With DFT (PBEsol), we obtain for N4NbTa2Ti [P2/m] (at 1.5 GPa) a density of states within about 0.2 eV of the Fermi level of 0.429 states/eV per atom.
Calculations on Sn3C2Si [Cm] with DFT (PBEsol) yield a density of states within about 0.2 eV of the Fermi level of 0.341 states/eV per atom.